First-principles data

According to r2SCAN, Ni2AuCu3 [P4/mmm] (remark: doubtful: the average over energy may be far from the value at the Fermi level itself, and can even change the other way) has a density of states N(E) averaged over approximately EF ± 0.2 eV of 0.650 states/eV per atom.
At the r²SCANh level, YSc2AlO6 [#146] (remark: doubtful: it includes the strain energy of another functional's geometry) shows an YSc3O6–YAl3O6 mixing energy (R-3 endmembers as reference) of 15.75 meV/atom.
According to PBEsol, NaLiBe2P2 [#164] has a bulk modulus B0 of 55 GPa.
According to PBEsol, ZrTiBSe [#160] has a C13 of 85.75 GPa, a C33 of 287.6 GPa, a C44 of 125.1 GPa, a free-carrier plasma energy averaged over all directions of 3.476 eV, a ħω_p,ab of 3.914 eV and a Drude plasma energy ħω_p along the c axis of 2.368 eV.
At the r²SCAN+SOC level, CsKH2I4 [#97] shows a conduction-band effective mass of 0.72 m0.
At the LDA level, AgHg2InS4 [I-42m] shows a frequency of the lowest Γ-point optical mode (negative values denote imaginary frequencies) of 21.28 cm^-1.
According to SCC-DFTB (tight binding), carbon [#227] ([110]–[001] shear strain: +3%) has a ΔE vs. the undeformed cell of 10.08 meV/atom and a stress in shear of 19.13 GPa.
According to r2SCAN, CdIn2GeO6 [#148] has a C13 of 73.77 GPa, a C33 of 228.7 GPa, a C44 of 53.72 GPa, a νH of 0.303, a longitudinal wave velocity of the polycrystalline aggregate of 5.932 km s⁻¹ and a polycrystalline shear wave velocity of 3.155 km s⁻¹.
According to HSE06, ZnIn3SbTe4 [#1] has a frequency of the lowest Γ-point optical mode (negative values denote imaginary frequencies) of 51.34 cm^-1.
According to SOGGA, Ba3Mg2As4 [#12] (under 6 GPa) (remark: without LO-TO splitting) has a highest phonon wavenumber at q = 0 (without LO–TO splitting) of 308 cm^-1.
According to LC-ωPBE, AgHS [#39] ((100) in-plane biaxial strain of +1.5%) has a calculated direct band gap of 8.743 eV.
According to PBEsol, MgCdHgS3 [#156] has a bulk modulus B0 of 60 GPa.
According to PBEsol, MgZnO2 [P4/mmm] has a frequency of the lowest Γ-point optical mode (negative values denote imaginary frequencies) of 185.3 cm^-1, an orientation-averaged phonon thermal conductivity at 300 K of 17.67 W/(m·K), a lattice thermal conductivity perpendicular to the c axis at 300 K of 17.87 W/(m·K), a c-axis lattice thermal conductivity at 300 K of 17.27 W/(m·K) and an orientation-averaged phonon thermal conductivity at 300 K for isotopically pure material of 18.11 W/(m·K).
According to PBEsol, SrCaO4 [#5] ((001) in-plane biaxial strain of +3%) has a ΔE vs. the undeformed cell of 9.809 meV/atom and a mean in-plane stress (negative in compression) of 3.919 GPa.
According to PBE0+SOC, InGa2AlSb2As2 [Cm] (-3% uniaxial strain along [001]) has a calculated energy band gap of 1.31 eV.
At the SOGGA level, WRuCu2 [#139] shows a density of states N(E) averaged over approximately EF ± 0.2 eV of 0.550 states/eV per atom and a mean Fermi velocity ⟨vF⟩ of 5.006 10⁵ m/s.